Computed values

[PBE0-D3(BJ)/SMD//B3LYP-D4] Si(CH3)2(OH)-OSiH3 + H2O reaction (aqueous, H3PO4-assisted, Si-O cleavage, low-k OSG cluster model), 3 further explicit waters, etchant at 1 mol/L, associative path (remark: this method missed its lab check): ΔG(separated reactants → reactant complex) at 25 °C = 15.8 kJ/mol, ΔG‡(TS1) relative to separated reactants (Si–O formation + 2 H transfers, 25 °C) = 98.8 kJ/mol, Gibbs free energy of the intermediate (adduct) relative to the separated reactants at 25 °C = 94.1 kJ/mol, ΔG_TS2 (Si-O breaking + H transfer, T = 25 °C, relative to the free reactants) = 94.2 kJ/mol, G_rel of the product complex (25 °C, reference: infinitely separated reactants) = 15.6 kJ/mol
[rev-vdW-DF2] atomic N adsorbed on Ir(111), with a quarter layer of O in fcc hollows (2×2), coverage 0.98 per nm² (remark: not checked against measurements): adsorption energy (negative if bound) = -4.98 eV, adsorption energy relative to ½ N2 = 0.18 eV
[HSE06 + transition-state theory with r²SCAN prefactors] H_i in a-In-Ga-Zn-O (In:Ga:Zn = 5:1:3), 168-atom sample no. 1 (remark: a learned potential made the glass; the activation energy is too high, to judge by measurements): log10 of the defect diffusion coefficient in cm²/s for charge state +1 at 100 °C = -17.0, log10 of the defect diffusion coefficient in cm²/s for charge state +1 at 200 °C = -13.7, log10 of the defect diffusion coefficient in cm²/s for charge state +1 at 300 °C = -11.6, log10 of the defect diffusion coefficient in cm²/s for charge state +1 at 400 °C = -10.1
[detailed balance with unit sticking on rev-vdW-DF2] Al(Me-amd)(CH3)2 adsorbed on Ni(111), Me-amd: N,N'-dimethylacetamidinate (remark: this method missed its lab check on binding energies): log10 k_des (s⁻¹) at 200 °C = 2.5, log10 k_des (s⁻¹) at 300 °C = 5.7, log10 k_des (s⁻¹) at 400 °C = 7.9